Calculated properties

Task: estimate the r2SCAN+rVV10 with HSE06 band edges result for Si2CN4(100) [Aea2]/Ca2SiO4(100) [Pnma].
Answer: VBO (film − the substrate) 0.0476 eV and CBO (film − the substrate) -0.114 eV

Q: What does r2SCAN+rVV10 with HSE06 band edges give for Cu3TaTe4(110) [P-43m]/InP(110) [F-43m]?
A: The VBO (film − the substrate) is 0.622 eV and the CBO (film − the substrate) is 0.873 eV.

Q: What does r2SCAN+rVV10 with HSE06 band edges give for WS2(0001) [P6_3/mmc]/MgTiO3(01-12) [R-3], coincidence cell 2?
A: The VBO (film − the substrate) is 2.29 eV and the CBO (film − the substrate) is -1.47 eV.

Task: estimate the r2SCAN+rVV10 with HSE06 band edges result for GaSe(0001) [P-6m2]/ZrMo2O8(20-1) [C2/c].
Answer: VBO (film − the substrate) 3.77 eV and CBO (film − the substrate) 1.23 eV

Task: estimate the r2SCAN+rVV10 with HSE06 band edges result for RbN3(112) [I4/mcm]/Ga2O3(100) [C2/m].
Answer: VBO (film − the substrate) 0.805 eV and CBO (film − the substrate) 2.20 eV

Task: estimate the r2SCAN+rVV10 with HSE06 band edges result for Li2S(111) [Fm-3m]/CaS(100) [Fm-3m].
Answer: VBO (film − the substrate) 0.0166 eV and CBO (film − the substrate) 0.946 eV

Q: What does r2SCAN+rVV10 with HSE06 band edges give for Pnma SrCaSn(100) on R-3c ScBO3(10-11)?
A: The VBO (film − the substrate) is 5.14 eV and the CBO (film − the substrate) is -0.563 eV.

Q: What does r2SCAN+rVV10 with HSE06 band edges give for Pm-3m SrTiO3(110) on P21/c La2Si2O7(011)?
A: The VBO (film − the substrate) is -0.165 eV and the CBO (film − the substrate) is -3.78 eV.

Q: What does r2SCAN+rVV10 with HSE06 band edges give for CuGaO2(01-12) [R-3m]/InP(100) [F-43m]?
A: The VBO (film − the substrate) is -0.769 eV and the CBO (film − the substrate) is 0.289 eV.

Task: estimate the r2SCAN+rVV10 with HSE06 band edges result for Mg2Sn(110) [Fm-3m]/CuInSe2(110) [I-42d].
Answer: VBO (film − the substrate) 0.773 eV and CBO (film − the substrate) 0.0726 eV

Q: What does r2SCAN+rVV10 with HSE06 band edges give for Fd-3m Ca2Ta2O7(110) on Pnma GeS(001)?
A: The VBO (film − the substrate) is -1.84 eV and the CBO (film − the substrate) is 0.182 eV.

Task: estimate the r2SCAN+rVV10 with HSE06 band edges result for DyCl3(021) [Cmcm]/CeO2(111) [Fm-3m] (remark: 4f levels left out).
Answer: VBO (film − the substrate) 0.0491 eV and CBO (film − the substrate) 1.36 eV